{"formula": "Si(111) with a single hydrogen atom chemisorbed on each first-layer silicon atom", "case": "etch step (*Si)SiH2(OH) + H2O(g) → *SiH + SiH2(OH)2(g) (H2O breaking the last Si-Si back bond), 1.15 nm² cell", "xc": "HSE06-D3(BJ)//r²SCAN+rVV10", "remark": "its k-points omit Γ, so the gap may be too wide", "position of the slab's lowest empty electronic level after the step and loss of any gaseous product (vacuum level set to zero) [eV]": -3.42}